First-principles data

RbLiCoBr4 [P21/m] by r²SCAN+U+rVV10 -> formation energy -1.3 eV per atom
SrPtH2Cl8 [P-1] by r²SCAN+rVV10 -> formation energy -1.2 eV per atom
Y5Ru4Zn [P4/mmm] by DFT (r2SCAN) -> formation energy -0.3 eV per atom
C12H21ClO3Sn2 [P-1] by r²SCAN+rVV10 -> formation energy -0.3 eV per atom